First-principles data

According to GGA-PBEsol, Nb2Se5 [Pmma] has an average DOS within approximately ±0.4 eV of the Fermi level of 0.724 states/eV per atom. According to GGA-PBEsol, VPd4Au3 [Fmmm, #69] ((001) biaxial strain, ε_∥ = -3%, ε_⊥ = 0) has an average DOS within approximately ±0.4 eV of the Fermi level of 0.748 states/eV per atom, a largest on-site spin moment of 1.151 μ_B and an average in-plane stress (σ_xx + σ_yy)/2 (tensile > 0) of -14.92 GPa. At the OFR2 level, Ta16AlGa [C2/m] shows an average DOS within approximately ±0.4 eV of the Fermi level of 0.967 states/eV per atom. According to r2SCAN+rVV10, CoCu6Al7 [P2/m, #10] (remark: doubtful: the k-mesh, or the interpolation on it, may be too coarse) has an average DOS within approximately ±0.4 eV of the Fermi level of 0.236 states/eV per atom. At the r²SCAN level, Pd4In3 [R-3, #148] (uniaxial strain ε = +0.75% along [1-100]) shows an average DOS within approximately ±0.4 eV of the Fermi level of 0.345 states/eV per atom, a total energy per atom referenced to zero strain of 0.196 meV per atom and a longitudinal stress in uniaxial tension (+) or compression (−) of 0.509 GPa. According to GGA-PBEsol, Ti2NbAl9 [C2/m] (+1% biaxial strain in the (001) plane) has an average DOS within approximately ±0.4 eV of the Fermi level of 0.357 states/eV per atom, a total energy per atom referenced to zero strain of 2.229 meV per atom and an average in-plane stress (σ_xx + σ_yy)/2 (tensile > 0) of 2.415 GPa. According to GGA-PBEsol, BaLaP2O8 [P-3m1, #164] (in the BaScP2O8 lattice) has an average DOS within approximately ±0.4 eV of the Fermi level of 0.703 states/eV per atom. At the WC level, Ir2Sn [Pnma, #62] shows an average DOS within approximately ±0.4 eV of the Fermi level of 0.563 states/eV per atom. At the r²SCAN level, SrFeRhAs2 [F222, #22] (ordered I-4m2 structure) shows an average DOS within approximately ±0.4 eV of the Fermi level of 0.462 states/eV per atom. According to rVV10, Ni2AuCuIn8 [P422, #89] has an average DOS within approximately ±0.4 eV of the Fermi level of 0.433 states/eV per atom. According to GGA-PBEsol, Ti2V4MoWC4 [Cm, #8] has an average DOS within approximately ±0.4 eV of the Fermi level of 0.601 states/eV per atom. According to LDA, RhIn3 [P42/mnm] has an average DOS within approximately ±0.4 eV of the Fermi level of 0.360 states/eV per atom.